Calculated properties

Mg3Se2S [Cc]; r²SCAN; Kurtz–Perry effective second-harmonic generation coefficient d_KP 2.14 pm/V; d_max for E(2ω) ∥ E(ω) 2.97 pm/V; Miller's ratio 0.072 pm/V
AgAuF6 [P312]; r²SCAN; Kurtz–Perry effective second-harmonic generation coefficient d_KP 277 pm/V; d_max for E(2ω) ∥ E(ω) 401 pm/V; Miller's ratio 0.462 pm/V